Simulation summary

We ran PBEsol on HSE06 geometries on N on B's site next to O on N's site in h-BN [P63/mmc] (at the measured lattice, charge 0, spin 1/2, about Cs symmetry, nucleus: B with 1 O at 1.37 Å and 2 N at 1.43 to 1.45 Å, 2.9 Å from the atom with the most spin, mean of 2 alike) and found that its ¹¹B isotropic HFCC is 0.15 MHz, its dipolar hyperfine coupling T of ¹¹B (A∥ = a$_{iso}$ + 2T) is 0.55 MHz, its nuclear quadrupole coupling constant of ¹¹B is 3.39 MHz and its Voronoi atomic spin population ρ is 0.004 electrons.